- Zn$_{2}$GeTe$_{3}$ (P3m1, no. 156): DFT (LDA) directionally averaged hole effective mass (harmonic mean) 0.359 m_0, stiffness matrix element C11 38.21 GPa, stiffness matrix element C12 63.21 GPa, stiffness matrix element C13 31.39 GPa, stiffness matrix element C33 71.71 GPa
- ZnAl2O4 spinel (Fd-3m): PBEsol+D3(BJ) calculated minimum direct energy gap 3.997 eV
- L12 NiAu$_{3}$, at 6 GPa: DFT-PBEsol (remark: doubtful) DOS near E$_{F}$ (about ±0.2 eV) 0.574 states/eV per atom
- ZrHfO$_{4}$ (Pmmn, no. 59), +0.8% uniaxial strain along [100]: SevenNet-l3i5 (machine-learned potential) total energy per atom referenced to zero strain 0.439 meV atom⁻¹, tension-positive uniaxial stress 1.523 GPa
- In2AlAs3 (P3m1), -2% uniaxial strain along [1-100]: HSE03 calculated band-gap energy 0.82 eV
- Ge$_{7}$Si$_{3}$ (R3m, no. 160), +3% uniaxial strain along [0001]: Tersoff (force field) total energy per atom referenced to zero strain 9.541 meV atom⁻¹, tension-positive uniaxial stress 4.599 GPa
- Ti$_{2}$BaSrO$_{6}$ (P4/mmm, no. 123): DFT-r2SCAN (remark: doubtful: it includes the strain energy of another functional's geometry) ΔH$_{f}$ -3.43 eV atom⁻¹
- Hf2Sn2S7Se (Cm): PBE0 calculated minimum direct energy gap 1.752 eV
- Ru2Co3Cu5 (P-6m2), +2% biaxial strain in the (10-10) plane: DFT-PBE total magnetic moment per atom 0.39 μ_B/atom
- Li2BiNbO6 (Fm-3m): DFT-PBEsol electron band mass 0.27 m_0
- Bi$_{2}$Se$_{3}$ (Pnma, no. 62), -4.5% biaxial strain in the (010) plane: HSEsol calculated minimum direct energy gap 0.997 eV; vs expt.: unstrained Bi2Se3 (rhombohedral, R-3m): band gap = 0.3 eV (single crystal)
- TiO$_{2}$ (Fd$\bar{3}$m, no. 227), -0.8% uniaxial strain along [001]: DFT-HSE06 calculated band-gap energy 4.75 eV; vs expt.: unstrained TiO2 (phase not stated): band gap = 3.2 eV
- Sn$_{3}$N$_{4}$ (P31c, no. 159): PET-MAD-S 1.6 (machine-learned potential) G$_{Hill}$ 46.56 GPa, E$_{VRH}$ 123.6 GPa, stiffness matrix element C11 185.3 GPa, stiffness matrix element C12 90.22 GPa, stiffness matrix element C13 83.00 GPa, stiffness matrix element C33 187.1 GPa; vs expt.: Sn3N4 (γ, spinel, Fd-3m): shear modulus = 64 GPa (nanoindentation)
- Si$_{4}$Ge$_{3}$C (P$\bar{4}$3m, no. 215), -1.5% uniaxial strain along [111]: PET-OMAD-S (machine-learned potential) total energy per atom referenced to zero strain 1.495 meV atom⁻¹, tension-positive uniaxial stress -2.097 GPa
- Al$_{3}$As$_{2}$Sb (I$\bar{4}$m2, no. 119): SevenNet-l3i5 (machine-learned potential) average volume per atom 26.0 Å³/atom
- B$_{2}$NSb (P$\bar{6}$m2, no. 187): rev-vdW-DF2 average volume per atom 15.7 Å³/atom